Computed values

MnO (manganese(II) oxide), slab cut parallel to the (110) plane, about 9 Å thick, with cobalt in place of the outermost manganese
functional: GGA-PBEsol
work function: 4.10 eV

Li$_{2}$NbO$_{6}$Ta (010) surface in Amm2, orthorhombic, 9.8 Å slab
functional: GGA-PBE
remark: doubtful: it includes the strain energy of another functional's geometry
surface energy: 0.17 J/m²

LiZnP (lithium zinc phosphide), slab cut parallel to the (110) plane, about 8 Å thick, with mercury in place of the outermost lithium
functional: r²SCAN
density of states within about 0.2 eV of the Fermi level: 0.344 states/eV per atom

galena (lead sulfide), (001) slab, 5.9 Å slab
functional: HSE06@PBE
ionization energy: 4.71 eV
lab value: PbS (Fm-3m): ionisation energy 5 eV (photoemission threshold)

CdHgSTe in P3m1, trigonal
functional: SevenNet-l3i5 (machine-learned potential)
shear modulus (Hill average): 10.48 GPa
Young's modulus (Hill average): 28.73 GPa
elastic constant C11: 50.86 GPa
elastic constant C12: 33.03 GPa
elastic constant C13: 26.02 GPa
elastic constant C33: 62.01 GPa

NbO$_{4}$Ti, slab cut parallel to the (100) plane, ~10 Å slab cut parallel to {110} of the tetragonal parent structure, with Se occupying the outermost O sites
functional: GGA-PBEsol
density of states within about 0.2 eV of the Fermi level: 0.539 states/eV per atom
spin polarisation near the Fermi level: 17.01 %
largest spin moment on one atom: 0.486 μB

AlGaPSb in Cm, monoclinic
functional: GGA-PBEsol
mean distance from P to its 4 nearest neighbours: 2.403 Å
mean distance from Sb to its 4 nearest neighbours: 2.624 Å

AlGa$_{5}$P$_{6}$ in P3m1, trigonal, Zn on the Al site, 1/4 substitution
functional: GGA-PBE
lattice constant a: 3.880 Å
lattice constant c: 19.18 Å
mean distance from the doped site to its 4 nearest neighbours: 2.372 Å
change in volume per atom: -0.179 %

AlGaN$_{2}$ in P3m1, trigonal
functional: GGA-PBEsol
theoretical widest gap near the Fermi level: 2.840 eV
theoretical gap between filled and empty levels: 2.840 eV

Br$_{4}$MnZn in P2/m, monoclinic, 2D form, number of layers: 1
functional: rev-vdW-DF2
largest spin moment on one atom: 4.389 μB

CdCl$_{2}$ (cadmium chloride) in R$\bar{3}$m, rhombohedral
functional: rev-vdW-DF2
remark: doubtful
hole mass (harmonic mean over directions): 1.282 m_e

NbO$_{14}$Sc$_{6}$Ta in C2, monoclinic
functional: r²SCAN
remark: doubtful: the cell and its end members may not have kept one structure
energy of mixing from Sc3TaO7 and Sc3NbO7 in the C2221 structure: -0.068 meV/atom